Q: What does DFT (PBE) give for a neutral N vacancy in TiNb3C2N2 (P-6m2) (32-atom cell)?
A: The average DOS within approximately ±0.4 eV of the Fermi level is 0.432 states/eV per atom.